compound, symmetry, system, method, remark, E_vac − E_VBM [eV]
ordered W₀.₆Mo₀.₄S₂, -, atomically thin sheet, HSE06, -, 6.23
VPt4S3Se7, Cm, "sheet, 1 layer", r²SCAN, doubtful, 5.42
PdTl₂F₆, No. 225, "(110)-oriented surface, film thickness 6.0 Å", HSE03, -, 8.26
ordered W₀.₅Mo₀.₅S₂, No. 8, "atomically thin sheet, layer number N = 1", r2SCAN+D3(BJ), -, 6.02
BaMgO₂, No. 62, "(001)-oriented surface, film thickness 18.0 Å", TM, -, 4.84
BeZn₃Se₄, No. 121, "(100)-oriented surface, film thickness 8.3 Å", PBEsol, -, 5.90
BaScAuTe₃, No. 11, "(010)-oriented surface, film thickness 13.0 Å", HSEsol, -, 5.07
Ge₆SiC, No. 160, "(112̄0)-oriented surface, film thickness 7.6 Å", HISS, doubtful: this k-mesh is coarse for a metal, 5.17